Computed values

formula; system; theory; remark; result
Cu substituting for one Rh atom 2.2 Å beneath the stepped Rh(211) surface; -; r²SCAN+rVV10 on rescaled rev-vdW-DF2 geometries; "the same calculation in rev-vdW-DF2 missed its lab check on pure metals; the slab may have a lower magnetic state"; "substitution energy (Cu taken from solid Cu, Rh returned to solid Rh) 0.08 eV; segregation energy (from the like site 4.5 Å deep, negative if this site is favored) -0.32 eV"
Mg in place of one Cu atom 1.8 Å below the Cu(100) surface; -; r²SCAN+rVV10 on rescaled rev-vdW-DF2 geometries; the same calculation in rev-vdW-DF2 missed its lab check on pure metals; "substitution energy (Mg taken from solid Mg, Cu returned to solid Cu) 0.05 eV; segregation energy (from the like site 5.4 Å deep, negative if this site is favored) -0.01 eV"
Pt in place of one Pd atom 1.9 Å below the Pd(100) surface; -; BEEF-vdW on rescaled rev-vdW-DF2 geometries; the same calculation in rev-vdW-DF2 missed its lab check on pure metals; "substitution energy (Pt taken from solid Pt, Pd returned to solid Pd) -0.05 eV; segregation energy (from the like site 3.9 Å deep, negative if this site is favored) 0.02 eV"
CsCl-type RuSi(110) slab with one Hf-for-Ru substitution 0.2 Å below its Ru/Si-terminated surface; -; RPBE on rescaled rev-vdW-DF2 geometries; the same calculation in rev-vdW-DF2 missed its lab check on pure metals; "substitution energy (Hf taken from solid Hf, Ru returned to solid Ru) -0.08 eV; segregation energy (from the like site 4.2 Å deep, negative if this site is favored) -1.76 eV"
one C atom in Mo(111) (substitutional site, top surface layer); relaxed C position: off-site; rev-vdW-DF2; this method missed its lab check on pure metals; "substitution energy (C taken from gaseous CH4 minus 2 H2, Mo returned to solid Mo) 1.54 eV; segregation energy (from the like site 5.2 Å deep, negative if this site is favored) -2.24 eV"
Al on Ta's site in amorphous TaN; mean over sites; PBEsol on r²SCAN geometries; "not checked against measurements; a learned potential made the glass"; substitution energy (against bulk Al and bulk Ta) 0.88 eV
Ta substituting for one Ir atom 4.6 Å beneath the stepped Ir(211) surface; -; rev-vdW-DF2; this method missed its lab check on pure metals; substitution energy (Ta taken from solid Ta, Ir returned to solid Ir) -2.00 eV
Ti5Si3(0001) slab with one C atom substituted at the Si site 5.1 Å below its Si/Ti-terminated surface; -; r²SCAN+rVV10 on rescaled rev-vdW-DF2 geometries; "the same calculation in rev-vdW-DF2 missed its lab check on pure metals; the slab may have a lower magnetic state"; substitution energy (C taken from gaseous CH4 minus 2 H2, Si returned to solid Si) 3.19 eV